| Formula | Space group | Case | Method | Local magnetic moment on Ni [μB] | Local magnetic moment on S [μB] |
|---|---|---|---|---|---|
| Cu | Fm-3m | Ni-S pair (Ni on Cu's site and S on Cu's site), 108-site supercell, 4.40 Å apart, on lattice sites 4.37 Å apart, sharing 2 host neighbours | r2SCAN meta-GGA | 0.00 | 0.00 |